Computed values

HSE06 run on CGaTi6 (R-3), (11-20)-oriented surface, 11.6 Å slab finished: work function Φ = 3.51 eV
HSE06 run on CaCuSn (P-62m), (10-10) surface, 6.4 Å film finished: theoretical energy gap = 0.00 eV
HSE06 run on Cd2MgSe6Zn3 (Cm) finished: theoretical maximum gap around the Fermi energy = 2.128 eV, theoretical energy gap between occupied and unoccupied states = 2.128 eV
PBEsol+SOC run on U3Si (I4/mcm), (101) surface, 7.3 Å film finished: density of electronic states g(E) within roughly 0.2 eV on either side of the Fermi level = 3.040 states/eV per atom
PBEsol run on CoPt, (001)-oriented slab, approximately 7 Å thick, with Pd on the outermost Pt sites finished: theoretical energy gap = 0.00 eV
PBEsol run on ordered Ge0.125Si0.875 (Pmma), Al substitutional on Si (site 4 of 5), 1 out of 28 (remark: doubtful) finished: energy of substitution = 0.85 eV
LDA run on BaAgSi (P63/mmc), (11-20) surface, 10.9 Å film finished: density of electronic states g(E) within roughly 0.2 eV on either side of the Fermi level = 0.864 states/eV per atom
PBEsol run on AlTi2 (P6_3/mmc) finished: density of electronic states g(E) within roughly 0.2 eV on either side of the Fermi level = 1.134 states/eV per atom